First-principles data

optB86b-vdW on r2SCAN geometries gives a silicon dopant on an aluminum site in ScAl (Pm3̄m) (remark: not checked against measurements) a Si impurity formation energy, referenced to bulk Si and bulk Al of -0.02 eV.
r2SCAN+rVV10 on r2SCAN geometries predicts that an extra Ta atom in amorphous Si3N4 (charge +4, Fermi level at mid-gap, mean over cells' lowest sites) (remark: not checked against measurements; a learned potential made the glass; the guest binds to a flaw of the glass in some cells) has an E_sol (ref. bulk Ta) of 4.94 eV and a formation energy with μ_Ta set to the energy of an isolated Ta atom of -3.37 eV.
optB86b-vdW on r2SCAN geometries predicts that Ag on Si's site in TiSi2 (Cmcm) (the lowest of the inequivalent sites, rich limits set by the pure elements or spontaneous vacancies, ignoring other compounds) (remark: not checked against measurements) has a heat of solution of bulk silver at the Ti-rich limit of -0.06 eV and a heat of solution of bulk silver at the Si-rich limit of 0.79 eV.
PBEsol on r2SCAN geometries predicts that a beryllium dopant on a nitrogen site in Ta₅N₆ (P6₃/mcm) (remark: not checked against measurements) has an E_sol(Be) vs. bulk Be and N₂ of 3.26 eV.
PBEsol on r2SCAN geometries predicts that Pd on Ni's site in Ni2Si (Pnma) (the lowest of the inequivalent sites) (remark: not checked against measurements) has a Pd impurity formation energy, referenced to bulk Pd and bulk Ni of 0.19 eV.
r2SCAN+rVV10 on rescaled r2SCAN geometries gives oxygen in an interstitial position in W₂C (ditungsten carbide) (P3̄1m) (most stable site, O next to 4 W and 3 C, O taken from H2O with release of H2) (remark: not checked against measurements) a dissolution energy neglecting zero-point vibrations of 1.90 eV and a solution energy including r2SCAN zero-point energy of 1.69 eV.
HSE06 on r2SCAN geometries gives a single Ir impurity in porous organosilicate glass (SiCOH) with methyl groups numbering two-thirds of the Si atoms (charge -1, Fermi level at mid-gap, mean over cells' lowest sites) (remark: not checked against measurements; the glass is a bond-switching model) a formation energy with μ_Ir set to the energy of an isolated Ir atom of -1.24 eV.
RPBE on rescaled r2SCAN geometries gives interstitial O in ZrB2 (P6/mmm) (most stable site, O taken from H2O with release of H2) (remark: not checked against measurements) a dissolution energy neglecting zero-point vibrations of 4.15 eV and a solution energy including r2SCAN zero-point energy of 3.98 eV.
optB86b-vdW on r2SCAN geometries gives interstitial Ge in Nb2N (P-31m) (remark: not checked against measurements; a lower, disordered structure isn't counted; it pushes an atom of N off its site) a dissolution energy of Ge, referenced to bulk Ge of 4.05 eV.
PBEsol on r2SCAN geometries predicts that a single W interstitial in borosilicate glass containing four B per 15 Si atoms (charge +3, Fermi level at mid-gap, mean over cells' lowest sites) (remark: not checked against measurements; the glass is a bond-switching model) has an E_sol (ref. bulk W) of 10.60 eV and a formation energy with μ_W set to the energy of an isolated W atom of 1.45 eV.
r2SCAN on r2SCAN+rVV10 geometries gives one H2O molecule in vitreous In₂O₃ (at one cell's lowest site, centred 2.03 Å from the nearest atom of the undisturbed glass, closest contact H to O 1.31 Å) (remark: not checked against measurements; a learned potential made the glass; bonds of the glass change; for the intact gas, which may also react with the glass; the energy may include a settling of the glass) a solution energy E_sol (gas-phase reference, negative = bound) of 0.13 eV.
RPBE on r2SCAN geometries predicts that a zirconium dopant on a silicon site in IrSi (iridium monosilicide) (Pnma) (remark: not checked against measurements) has a Zr impurity formation energy, referenced to bulk Zr and bulk Si of 0.78 eV.